DFT results

MS2 predicts that O at the N position in rhombohedral TiTaCN [R3m] (doped with 14.3% oxygen) (remark: doubtful: the average over energy may be far from the value at the Fermi level itself, and can even change the other way) has a density of states within about 0.4 eV of the Fermi level of 0.333 states/eV per atom.
DFT (PBEsol) gives tetragonal HfTi6N7 [I4/mmm] a density of states within about 0.4 eV of the Fermi level of 0.404 states/eV per atom.